We ran r2SCAN on tetragonal CsF<sub>13</sub>Sb<sub>4</sub> (I-4, no. 82) and found that its average electron effective mass is 2.10 mₑ.

We ran r2SCAN+U on tetragonal MgMoNbO<sub>6</sub> (P4<sub>2</sub>nm, no. 102) and found that its average electron effective mass is 2.20 mₑ.

When rhombohedral Ba<sub>7</sub>Ca<sub>2</sub>Mn<sub>3</sub>O<sub>20</sub>V<sub>2</sub> (R-3m, no. 166) is calculated with r2SCAN+U, the average electron effective mass is 8.50 mₑ.

When monoclinic N<sub>3</sub>WY (C2/m, no. 12) is calculated with r2SCAN, the average electron effective mass is 0.49 mₑ.